* Ca1 In3 Zn1 (I4mm): r2SCAN Ca 3d projected DOS at the Fermi level (states/eV per Ca atom) 0.17, Zn 3d projected DOS at the Fermi level (states/eV per Zn atom) 0.005, In 5s projected DOS at the Fermi level (states/eV per In atom) 0.040, In 5p projected DOS at the Fermi level (states/eV per In atom) 0.17
* Ba1 In4 Pd1 Pt2 (R3̄m): r2SCAN Ba 5d projected DOS at the Fermi level (states/eV per Ba atom) 0.37, Pd 4d projected DOS at the Fermi level (states/eV per Pd atom) 0.18, Pt 5d projected DOS at the Fermi level (states/eV per Pt atom) 0.23, In 5s projected DOS at the Fermi level (states/eV per In atom) 0.056, In 5p projected DOS at the Fermi level (states/eV per In atom) 0.29
* La1 Pd1 Sb2 (P4/nmm): r²SCAN+rVV10 La 5d projected DOS at the Fermi level (states/eV per La atom) 0.68, La 4f projected DOS at the Fermi level (states/eV per La atom) 0.13, Pd 4d projected DOS at the Fermi level (states/eV per Pd atom) 0.58, Sb 5s projected DOS at the Fermi level (states/eV per Sb atom) 0.027, Sb 5p projected DOS at the Fermi level (states/eV per Sb atom) 0.59
* LiCu2Se2 (P-3m1): r2SCAN Cu 3d projected DOS at the Fermi level (states/eV per Cu atom) 0.66, Se 4p projected DOS at the Fermi level (states/eV per Se atom) 0.91